Compound & Space group & System & Theory & Remark & E$_{surf}$ [J/m²] \\
\hline
(001)-oriented CaGaAl$_{2}$ surface & Pnma & 11.3 Å thick layer & r2SCAN+rVV10 & doubtful: it includes the strain energy of another functional's geometry & 1.1 \\
IrNi5Zn4 & P4/mmm & (110) surface, 3.7 Å film & DFT (r2SCAN) & - & 2.0 \\
Ni2Se3 & R-3c & (0001) surface, 7.8 Å film & PET-OMat-S (machine-learned potential) & - & 0.1 \\
BiSb3Te6 & Imm2 & (010) surface, 12.6 Å film & DFT (r2SCAN) & doubtful: the cells may differ in a second way, such as a distortion that only some of them made, so their differences needn't come from the stated change & -0.1 \\
(001)-oriented Rh$_{8}$Sn surface & I4/mmm & 3.8 Å thick layer & DFT (r2SCAN) & - & 2.2 \\
(100)-oriented Co$_{2}$PdSi$_{2}$ surface & P4/mbm & 13.2 Å thick layer & r2SCAN+rVV10 & doubtful: the cells may be in different spin or electronic states, so their differences needn't come from the stated change & 2.7 \\
Fe3Pd5 & P4/mmm & (110) surface, 3.8 Å film & HSEsol & doubtful: it includes the strain energy of another functional's geometry & 1.8 \\
TaPt & Pmma & (001) surface, 14.9 Å film & hybrid DFT (HSE06) & doubtful: it includes the strain energy of another functional's geometry & 2.5 \\